Simulation summary

CsHF (C2/m), +1.5% uniaxial strain along [100], other dimensions held by DFT-PBEsol -> static relative permittivity 7.0
BaGa2SiSe6 (P1) by DFT (r2SCAN) -> static relative permittivity 13.3
MgZn3Te4 (P-43m), +3% biaxial strain in the (110) plane by DFT-PBEsol (remark: doubtful) -> static relative permittivity 11.3
LiIrSe2 (R-3m), in the unit cell of LiIrS2 by r2SCAN+D3(BJ) (remark: doubtful) -> static relative permittivity 18.6
NbVO5 (Ama2), +3.6% biaxial strain in (001), no Poisson relaxation by DFT (r2SCAN) -> static relative permittivity 15.4
Ba2AlNbO6 (barium aluminum niobate) (Fm-3m), uniaxial strain ∥ [111]: +2.4%, transverse dimensions constant by DFT-PBEsol -> static relative permittivity 31.5
Li2TiN2 (P-3m1), uniaxially strained by +1.2% along [1-100] by DFT (r2SCAN) (remark: doubtful: two programs disagree under PBEsol) -> static relative permittivity 255.7
Al5PAsSb3 (Imm2) by DFT-PBEsol (remark: doubtful) -> static relative permittivity 12.8
BeCd3S2Se2 (R3m) by DFT (r2SCAN) -> static relative permittivity 9.7
monoclinic HfO2 (P21/c) by DFT-PBEsol -> static relative permittivity 18.2 [experiment: static permittivity = 17 (monoclinic)]
LiN3 (lithium azide) (C2/m) by DFT-PBEsol -> static relative permittivity 9.4
Mg2Zn3SSe4 (R3m) by DFT-PBEsol -> static relative permittivity 8.9
CdHgZn2S4 (Cm) by DFT-PBEsol (remark: doubtful) -> static relative permittivity 11.5
ScBiSbInO6 (R3) by DFT (r2SCAN) -> static relative permittivity 13.4
CsAlS2 (C2/c) by DFT-PBEsol -> static relative permittivity 7.9
CsC2O2 (C2/m), uniaxially strained by -1.2% along [010] by DFT (r2SCAN) -> static relative permittivity 5.8
Ca3Al2Se6 (R3) by DFT-PBEsol -> static relative permittivity 9.7
Cd4Bi6O13 (Amm2), in the unit cell of Ca4Bi6O13 by DFT (r2SCAN) -> static relative permittivity 28.1
Cs2ScGaTe4 (C2) by DFT-PBEsol -> static relative permittivity 9.0
NaAl2S3I (Cm), in the unit cell of AgAl2S3I by DFT (r2SCAN) -> static relative permittivity 6.1
CdHfN2 (I-42d) by DFT (r2SCAN) -> static relative permittivity 11.4
CaNb2O6 (calcium metaniobate) (C2/m), biaxially strained by +0.5% in the (001) plane by DFT (r2SCAN) -> static relative permittivity 15.5 [experiment: unstrained CaNb2O6 (Pbcn): static permittivity = 22.8 (298 K, component 11, at 5-500 kHz)]
CdSnF6 (Fm-3m), in the unit cell of CaSnF6 by PBEsol+D3(BJ)-ATM -> static relative permittivity 5.4
MgZnSeS (Cc) by DFT-PBEsol -> static relative permittivity 8.3